Compound; Theory; Closest atomic contact across the interface [Å]; Interface dipole potential step ΔV [eV]
cubic Al(100)/cubic BN(110) interface; r2SCAN+rVV10; 1.92; -1.03
Pnma TiSi(001) on I41/amd YVO4(100); r2SCAN+rVV10; 1.92; -0.52